crystal, symmetry, functional, result
La2CuZn3Ge4, P-4m2, DFT (r2SCAN), interband contribution to ε2 at 0.5 eV 27; interband contribution to ε2 at 0.75 eV 32; interband contribution to ε2 at 1 eV 28; interband contribution to ε2 at 1.25 eV 30; interband contribution to ε2 at 1.5 eV 29; interband contribution to ε2 at 2 eV 25
Ca3Al4Si2, C2/m, DFT (r2SCAN), interband contribution to ε2 at 0.5 eV 17; interband contribution to ε2 at 0.75 eV 13; interband contribution to ε2 at 1 eV 14; interband contribution to ε2 at 1.25 eV 9.6; interband contribution to ε2 at 1.5 eV 10; interband contribution to ε2 at 2 eV 17
MoRhPd2, P4mm, DFT (r2SCAN), interband contribution to ε2 at 0.5 eV 96; interband contribution to ε2 at 0.75 eV 63; interband contribution to ε2 at 1 eV 51; interband contribution to ε2 at 1.25 eV 43; interband contribution to ε2 at 1.5 eV 36; interband contribution to ε2 at 2 eV 33
Zr9Mo4Ir, P63/mmc, DFT (r2SCAN), interband contribution to ε2 at 0.5 eV 120; interband contribution to ε2 at 0.75 eV 75; interband contribution to ε2 at 1 eV 56; interband contribution to ε2 at 1.25 eV 44; interband contribution to ε2 at 1.5 eV 37; interband contribution to ε2 at 2 eV 26
Zr3Rh2Pd, P4/mmm, DFT (r2SCAN), interband contribution to ε2 at 0.5 eV 98; interband contribution to ε2 at 0.75 eV 43; interband contribution to ε2 at 1 eV 26; interband contribution to ε2 at 1.25 eV 18; interband contribution to ε2 at 1.5 eV 13; interband contribution to ε2 at 2 eV 9.0
YMg5Au6, P2/m, DFT (r2SCAN), interband contribution to ε2 at 0.5 eV 114; interband contribution to ε2 at 0.75 eV 73; interband contribution to ε2 at 1 eV 54; interband contribution to ε2 at 1.25 eV 29; interband contribution to ε2 at 1.5 eV 22; interband contribution to ε2 at 2 eV 11
FeCu3, P4/mmm, DFT (r2SCAN), interband contribution to ε2 at 3 eV 10; interband contribution to ε2 at 5 eV 5.7
Mn6FePt, P4/mmm, DFT (r2SCAN), interband contribution to ε2 at 3 eV 22; interband contribution to ε2 at 5 eV 7.3